Computed values

We ran r²SCAN on HSE06 geometries on Zr on Hf's site next to interstitial N in monoclinic HfO2 (space group P21/c) (charge 0, spin 1/2, about C1 symmetry, nucleus: O with 3 Hf at 2.04 to 2.15 Å, 2.51 Å from the atom with the most spin) (remark: this charge is never the stable one) and found that its CQ(¹⁷O) is 0.67 MHz and its spin density integrated over the atom's Voronoi cell is 0.055 electrons.
We ran PBEsol on HSE06 geometries on a lead substitutional on aluminum in alpha-alumina (charge 0, spin 1/2, about C3 symmetry, nucleus: O with 4 Al at 1.81 to 2.01 Å, 4.21 Å from the atom with the most spin, mean of 3 alike) (remark: the sign means little, as η is near 1) and found that its CQ(¹⁷O) is -2.07 MHz.
We ran r²SCAN on HSE06 geometries on Ge on Zr's site next to interstitial F in monoclinic ZrO2 (space group P21/c) (charge 0, spin 1/2, about C1 symmetry, nucleus: O with 1 O at 2.07 Å and 3 Zr at 2.10 to 2.16 Å, 2.07 Å from the atom with the most spin) (remark: a lower, rearranged state exists) and found that its CQ(¹⁷O) is -4.02 MHz and its spin density integrated over the atom's Voronoi cell is 0.361 electrons.